Computed values

A Ge-on-Si substitution in CuYSi in P63/mmc (substituted fraction x = 1/8) was studied in DFT-LDA, where its near-Fermi-level density of states (DOS, window half-width ≈ 0.4 eV) equals 0.465 states/eV per atom.
A W-on-Zr substitution in Zn3Zr in P63/mmc (substituted fraction x = 1/6) was studied in optB88-vdW, where its near-Fermi-level density of states (DOS, window half-width ≈ 0.4 eV) equals 0.413 states/eV per atom.
An Au-on-Hg substitution (7-fold site) in HgCs in P-1 (substituted fraction x = 1/16) was studied in DFT (PBEsol), where its near-Fermi-level density of states (DOS, window half-width ≈ 0.4 eV) equals 0.680 states/eV per atom.
Within MACE-MPA-0 (machine-learned potential), the neutral Ir vacancy (4-fold site) in CoIr5Mg2B2 in P4/mbm (40 atoms per supercell, pure elements as reference) is found to have a formation energy of 1.74 eV.